Computed values

According to BLYP, AgBiP2Se6 (space group R-3, No. 148) (remark: it relaxed far from the starting structure) has a ΔHf of -0.18 eV atom⁻¹.
At the LAK level, CsLu7S11 (space group Cmce, No. 64) shows a ΔHf of -2.28 eV atom⁻¹.
At the BLYP level, full-Heusler Rh2MnGe shows a ΔHf of -0.32 eV atom⁻¹.
According to r²SCAN0, calcium magnesium silicide (CaMgSi) (space group Pnma, No. 62) has a ΔHf of -0.51 eV atom⁻¹.
At the r²SCAN-L level, alpha-tungsten hexachloride shows a ΔHf of -1.06 eV atom⁻¹. Measurements on it find a formation enthalpy of -141.9 kcal/mol (298 K).
At the MS2 level, wurtzstannite copper cadmium germanium sulfide shows a ΔHf of -0.38 eV atom⁻¹.
At the BLYP level, Na2Ti2Sb2O (space group I4/mmm) shows a ΔHf of -1.13 eV atom⁻¹.
At the r2SCAN level, scheelite-type PbWO4 (space group I41/a) shows a ΔHf of -2.08 eV atom⁻¹. As measured, it has a formation enthalpy of -1122 kJ/mol (298 K).
According to r2SCAN, yttrium scandium aluminum garnet (Y3Sc2Al3O12) (space group Ia-3d, No. 230) has a ΔHf of -3.70 eV atom⁻¹.
According to optB86b-vdW, sodium indate (NaInO2) (space group R-3m, No. 166) has a ΔHf of -1.79 eV atom⁻¹.
According to r2SCAN, yttrium disilicide (YSi2) (space group P6/mmm, No. 191) has a ΔHf of -0.55 eV atom⁻¹.
At the LAK level, α-phosphorus sesquisulfide shows a ΔHf of -0.17 eV atom⁻¹. Experimentally, it has a formation enthalpy of -154.2 kJ/mol (298 K).
According to vdW-DF2, beta-triniobium octabromide has a ΔHf of -0.97 eV atom⁻¹.
According to r²SCAN+D3, rock-salt rubidium chloride (space group Fm-3m, No. 225) has a ΔHf of -2.29 eV atom⁻¹. As measured, it has a formation enthalpy of -2.242 eV/atom (298 K).
At the RPBE level, C14 ScOs2 shows a ΔHf of -0.38 eV atom⁻¹.
At the revTPSS level, Pb3BiV3O12 (space group Cc, No. 9) shows a ΔHf of -1.89 eV atom⁻¹.